{"compound": "MgZnO2", "space_group": "P3m1", "system": "(11-20) surface, 8.2 Å film", "method": "r2SCAN", "valence band maximum below the vacuum level [eV]": 5.8}